* TaNb3O8 (Cmmm), +2% biaxial strain in the (001) plane, other dimensions held: DFT-PBEsol N(E) within ~0.4 eV of EF 0.466 states/eV per atom, average of the two in-plane principal stresses (tension taken as positive) 10.91 GPa
* Co4 Mo1 Nb1 (F-43m, No. 216): DFT-PBE (remark: doubtful: it includes the strain energy of another functional's geometry) formation energy 0.02 eV/atom
* MgZnTe2 (P-4m2), +0.8% biaxial strain in the (110) plane: DFT-PBE theoretical VBM–CBM gap 1.43 eV
* Al2 Co1 Ta1 (I-4m2, No. 119): DFT-PBEsol density of states at the Fermi energy 0.611 states/eV per atom, mean Fermi velocity ⟨vF⟩ 3.186 10⁵ m/s